Computed values

formula, symmetry, method, cell volume per atom [Å³ per atom]
ErHf2Sn, Cmcm, r²SCAN, 25